Calculated properties

1. In4PAsSb2 [P-4m2], Sn substituting for Sb, 1 in 8: r2SCAN unit-cell parameter a 4.415 Å, c-axis length 12.73 Å, average distance from the dopant site to its 4 nearest neighbors 2.797 Å, ΔV/V (per-atom volumes) 0.000 %